DFT-LDA run on rock-salt lithium iodide (001), thickness t = 5.9 Å finished: electron affinity (EA) = 2.2 eV; vs experiment: LiI (Fm-3m): electron affinity 1.4 eV